Simulation summary

1. Sr15SnW8O40 (#1), carriers: both: DFT-HSE06 electron mass in HSE06, in the lightest direction 0.99 mₑ, assured density-of-states mass of the electrons in HSE06 4.06 mₑ, complexity factor of the electrons in HSE06 2.2, assured complexity factor of the electrons in HSE06 2.1, least vertical distance from the electrons' band to the next, near its edge, in HSE06 0.03 eV, least vertical distance from the electrons' band to the next, near its edge, in HSE06, up to 5 eV 0.03 eV
2. InGa14Sb3As12 (#82), carriers: electrons: DFT-HSE06 electron mass in HSE06, in the lightest direction 0.06 mₑ, electron mass in HSE06, in the heaviest direction 0.06 mₑ, assured density-of-states mass of the electrons in HSE06 0.06 mₑ, complexity factor of the electrons in HSE06 0.9, assured complexity factor of the electrons in HSE06 0.9, least vertical distance from the electrons' band to the next, near its edge, in HSE06 0.71 eV
3. Mg8CdMo15O32 (#8), carriers: electrons: DFT-HSE06 (remark: without spin-orbit coupling) electron mass in HSE06, in the lightest direction 9.60 mₑ, assured density-of-states mass of the electrons in HSE06 4.00 mₑ, complexity factor of the electrons in HSE06 0.2, assured complexity factor of the electrons in HSE06 0.2, least vertical distance from the electrons' band to the next, near its edge, in HSE06 1.54 eV, least vertical distance from the electrons' band to the next, near its edge, in HSE06, up to 5 eV 1.54 eV
4. Hf3GeO8 (#215), carriers: electrons: DFT-HSE06 electron mass in HSE06, in the lightest direction 1.60 mₑ, electron mass in HSE06, in the heaviest direction 1.60 mₑ, assured density-of-states mass of the electrons in HSE06 2.45 mₑ, complexity factor of the electrons in HSE06 1.9, assured complexity factor of the electrons in HSE06 1.9, least vertical distance from the electrons' band to the next, near its edge, in HSE06 0.00 eV
5. ZnGa4GeSi3O15 (#11), carriers: electrons: DFT-HSE06 electron mass in HSE06, in the lightest direction 0.34 mₑ, electron mass in HSE06, in the heaviest direction 0.63 mₑ, assured density-of-states mass of the electrons in HSE06 0.48 mₑ, complexity factor of the electrons in HSE06 1, assured complexity factor of the electrons in HSE06 1, least vertical distance from the electrons' band to the next, near its edge, in HSE06 1.23 eV
6. In4(P2O7)3 (#5), carriers: electrons: DFT-HSE06 electron mass in HSE06, in the lightest direction 0.46 mₑ, electron mass in HSE06, in the heaviest direction 0.52 mₑ, assured density-of-states mass of the electrons in HSE06 0.48 mₑ, complexity factor of the electrons in HSE06 1, assured complexity factor of the electrons in HSE06 1, least vertical distance from the electrons' band to the next, near its edge, in HSE06 1.39 eV
7. Sn(SO4)2 (P21/c), carriers: electrons: DFT-HSE06 electron mass in HSE06, in the lightest direction 0.38 mₑ, electron mass in HSE06, in the heaviest direction 0.51 mₑ, assured density-of-states mass of the electrons in HSE06 0.44 mₑ, complexity factor of the electrons in HSE06 1, assured complexity factor of the electrons in HSE06 1, least vertical distance from the electrons' band to the next, near its edge, in HSE06 2.49 eV
8. PoTeO4 (#14), carriers: electrons: DFT-HSE06 electron mass in HSE06, in the lightest direction 0.63 mₑ, electron mass in HSE06, in the heaviest direction 4.50 mₑ, assured density-of-states mass of the electrons in HSE06 1.76 mₑ, complexity factor of the electrons in HSE06 2.5, assured complexity factor of the electrons in HSE06 2.2, least vertical distance from the electrons' band to the next, near its edge, in HSE06 0.01 eV
9. Mg3Ga2SnO8 (P2/m), carriers: electrons: DFT-HSE06 electron mass in HSE06, in the lightest direction 0.28 mₑ, electron mass in HSE06, in the heaviest direction 0.36 mₑ, assured density-of-states mass of the electrons in HSE06 0.31 mₑ, complexity factor of the electrons in HSE06 1, assured complexity factor of the electrons in HSE06 1, least vertical distance from the electrons' band to the next, near its edge, in HSE06 2.4 eV
10. Al2Ge3O9 (#2), carriers: electrons: DFT-HSE06 electron mass in HSE06, in the lightest direction 0.31 mₑ, electron mass in HSE06, in the heaviest direction 0.40 mₑ, assured density-of-states mass of the electrons in HSE06 0.35 mₑ, complexity factor of the electrons in HSE06 1, assured complexity factor of the electrons in HSE06 1, least vertical distance from the electrons' band to the next, near its edge, in HSE06 2.58 eV
11. SrAl4O7 (#15), carriers: electrons: DFT-HSE06 electron mass in HSE06, in the lightest direction 0.42 mₑ, electron mass in HSE06, in the heaviest direction 0.45 mₑ, assured density-of-states mass of the electrons in HSE06 0.43 mₑ, complexity factor of the electrons in HSE06 1, assured complexity factor of the electrons in HSE06 1, least vertical distance from the electrons' band to the next, near its edge, in HSE06 2.46 eV
12. YAsO4 (#14), carriers: electrons: DFT-HSE06 electron mass in HSE06, in the lightest direction 0.45 mₑ, electron mass in HSE06, in the heaviest direction 0.51 mₑ, assured density-of-states mass of the electrons in HSE06 0.47 mₑ, complexity factor of the electrons in HSE06 1, assured complexity factor of the electrons in HSE06 1, least vertical distance from the electrons' band to the next, near its edge, in HSE06 0.93 eV
13. Ge2MoN4 (#187), carriers: electrons: DFT-HSE06 electron mass in HSE06, in the lightest direction 0.32 mₑ, assured density-of-states mass of the electrons in HSE06 0.81 mₑ, complexity factor of the electrons in HSE06 2.2, assured complexity factor of the electrons in HSE06 2.2, least vertical distance from the electrons' band to the next, near its edge, in HSE06 0.07 eV, least vertical distance from the electrons' band to the next, near its edge, in HSE06, up to 5 eV 0.07 eV
14. BaSr2Sn2O7 (#136), carriers: electrons: DFT-HSE06 electron mass in HSE06, in the lightest direction 0.32 mₑ, electron mass in HSE06, in the heaviest direction 0.59 mₑ, assured density-of-states mass of the electrons in HSE06 0.38 mₑ, complexity factor of the electrons in HSE06 1, assured complexity factor of the electrons in HSE06 1, least vertical distance from the electrons' band to the next, near its edge, in HSE06 0.11 eV
15. Zn4Sb2O9 (P-3c1), carriers: electrons: DFT-HSE06 electron mass in HSE06, in the lightest direction 0.26 mₑ, electron mass in HSE06, in the heaviest direction 0.26 mₑ, assured density-of-states mass of the electrons in HSE06 0.26 mₑ, complexity factor of the electrons in HSE06 1, assured complexity factor of the electrons in HSE06 1, least vertical distance from the electrons' band to the next, near its edge, in HSE06 1.29 eV
16. Mg4Sb2O9 (#165), carriers: electrons: DFT-HSE06 electron mass in HSE06, in the lightest direction 0.36 mₑ, electron mass in HSE06, in the heaviest direction 0.40 mₑ, assured density-of-states mass of the electrons in HSE06 0.36 mₑ, complexity factor of the electrons in HSE06 1, assured complexity factor of the electrons in HSE06 1, least vertical distance from the electrons' band to the next, near its edge, in HSE06 0.64 eV
17. Na3TeF (Pm-3m), carriers: electrons: DFT-HSE06 electron mass in HSE06, in the lightest direction 0.26 mₑ, electron mass in HSE06, in the heaviest direction 0.26 mₑ, density-of-states mass of the electrons in HSE06 0.25 mₑ, assured density-of-states mass of the electrons in HSE06 0.25 mₑ, complexity factor of the electrons in HSE06 0.9, assured complexity factor of the electrons in HSE06 0.9